Benchmark for Pd5Al3 (Pbam)

Density. Calculations give 9.016 g/cm³ with PBEsol and 8.91 g/cm³ with r2SCAN. Experiment gives 9.073 g/cm³ (X-ray).